Calculated properties

Calculations on orthorhombic Tl$_2$PdF$_3$Br (Amm2) with DFT (r2SCAN) yield a highest zone-center phonon frequency of the computed cell of 494.4 cm⁻¹. Calculations on LaScTa₂O₈ (C2) (ε_biax = -3% in the (100) plane) with DFT (PBEsol) yield a lowest ω$_{opt}$(Γ) (< 0 if imaginary) of 84.18 cm⁻¹, an average high-frequency dielectric constant of 5.184 and a zero-frequency electronic refractive index (directional average) of 2.277. Calculations on orthorhombic bismuth niobate (Cmc2$_1$) with TASK yield a directionally averaged hole effective mass (harmonic mean) of 1.495 m₀. Calculations on SbAsP6 (R3) with DFT (LDA) yield a volume per atom of 20.3 Å³/atom. With hybrid DFT (HSE06), we obtain for Pb3Cd2S5 (R-3m) a calculated direct band gap of 1.468 eV and a directionally averaged hole effective mass (harmonic mean) of 0.544 m₀. With PET-OMat-S (machine-learned potential), we obtain for rhombohedral NaAgPbSnCl$_6$ (R3) an elastic stiffness constant C$_{44}$ of 5.14 GPa, a highest zone-center phonon frequency of the computed cell of 215.8 cm⁻¹, a mixing energy relative to Na$_2$PbSnCl$_6$ and Ag$_2$PbSnCl$_6$ in the R3 structure of 3.619 meV per atom, a ν (Hill average) of 0.401, a polycrystalline P-wave velocity of 2.549 km s⁻¹ and a polycrystalline transverse sound velocity of 1.038 km s⁻¹. With r²SCAN+rVV10, we obtain for B2 nickel monoaluminide (+4.5% shear strain between [001] and [110]) a density of states N(E) averaged over approximately E$_F$ ± 0.2 eV of 0.400 states/eV per atom, a Fermi velocity averaged over the Fermi surface of 7.243 10⁵ m/s, an E$_{strained}$ − E$_{unstrained}$ of 10.69 meV per atom and a shear stress component of 6.442 GPa. With DFT (r2SCAN), we obtain for cubic IrCd$_2$ (Fm$\bar{3}$m) a bulk modulus of 104 GPa.